First-principles data

Formula & System & Theory & Remark & log10 of the rate of passage through the TS in s⁻¹ per free site from the gas-phase reactant at 1 Torr and 25 °C & log10 of the rate of passage through the TS in s⁻¹ per free site from the gas-phase reactant at 1 Torr and 250 °C & log10 of the rate of passage through the TS in s⁻¹ per free site from the gas-phase reactant at 1 Torr and 600 °C & log₁₀[k(25 °C)/s⁻¹] for reaction from the adsorbed complex & log₁₀[k(250 °C)/s⁻¹] for reaction from the adsorbed complex & log₁₀[k(600 °C)/s⁻¹] for reaction from the adsorbed complex \\
\hline
Si(111), with one H on each top Si atom & etch step (*Si)3SiBr + Br2(g) → (*Si)2SiBr2 + *SiBr (Br2 breaking the Si-Si back bond), 1.15 nm² cell & transition-state theory on rev-vdW-DF2//r2SCAN+rVV10 & r2SCAN+rVV10 missed its lab check on barriers; a lower path may exist & -15.3 & -7.9 & -3.9 & -10.1 & -0.5 & 4.6 \\